DFT (PBEsol) run on Ga4InP2As3 (R3m), +2.4% biaxial strain in (0001), no Poisson relaxation finished: min. optical phonon freq. at Γ (imag. as negative) = 41.69 cm-1